Calculated properties

amorphous multicomponent oxide with In, Ga and Zn cations in a mole ratio of 5:1:3, O atom (bonded to 2 In and 2 Zn; 2.51 Å from the defect) at an O vacancy with one H 2.4 Å away (charge -1; as H on metal; the missing O was bonded to 2 In, 1 Ga and 1 Zn; the metals nearest to the vacant site are In at 1.5 Å, In at 1.8 Å, Zn at 2.6 Å, Ga at 2.9 Å and Zn at 3.7 Å) by HSE06 on r2SCAN geometries (remark: such values missed their lab check; a learned potential made the glass; it may ionize in a larger cell; metals trap two of the electrons, and in HSE06 such forms are almost never as stable as charge +1) → oxygen-17 quadrupolar coupling C_Q 2.02 MHz
indium gallium oxide (amorphous, 1 In per 1 Ga), O atom (bonded to 2 In and 1 Ga at 1.90 to 2.12 Å), defect-free, quenched sample 6 by r2SCAN meta-GGA (remark: such values missed their lab check; a learned potential made the glass) → oxygen-17 quadrupolar coupling C_Q 4.82 MHz, electric field gradient asymmetry parameter 0.49
indium zinc oxide (amorphous, 1 In per 1 Zn), O atom (neighbours Zn at 1.97 Å (which has 4 O), In at 2.11 Å (5 O), In at 2.18 Å (6 O), In at 2.61 Å (4 O); 2.88 Å from the defect) at an O vacancy with one H 2.0 Å away (charge -1; as H on metal; the missing O was bonded to 1 In and 3 Zn; the metals nearest to the vacant site are In at 1.6 Å, Zn at 1.9 Å, Zn at 2.1 Å, Zn at 2.6 Å and Zn at 3.3 Å) by r2SCAN meta-GGA (remark: such values missed their lab check; a learned potential made the glass; it may ionize in a larger cell; metals trap two of the electrons, and in HSE06 such forms are almost never as stable as charge +1) → oxygen-17 quadrupolar coupling C_Q -2.26 MHz, electric field gradient asymmetry parameter 0.88
amorphous multicomponent oxide with In, Ga and Zn cations in a mole ratio of 2:3:1, O atom (bonded to 1 In, 2 Ga and 1 Zn; 2.96 Å from the defect) at an O vacancy (charge 0; the missing O was bonded to 1 In and 2 Ga; nearest metals Ga at 1.7 Å, Ga at 1.8 Å, In at 2.6 Å, In at 3.2 Å and Zn at 3.5 Å) by LAK on r2SCAN geometries (remark: such values missed their lab check; a learned potential made the glass) → oxygen-17 quadrupolar coupling C_Q 2.89 MHz